First-principles data

Task: estimate the HSE06 result for an O vacancy with added N near the interface of amorphous Al2O3 on amorphous SiO2 (1.2 Å into the amorphous Al2O3 from interface 1) (remark: one site in one model; shallow levels aren't counted; includes a wider rearrangement of the stack).
Answer: equilibrium charge state for EF = E_VBM of a-Al2O3 2 e and thermodynamically stable charge state for EF at the a-Al2O3 CBM -1 e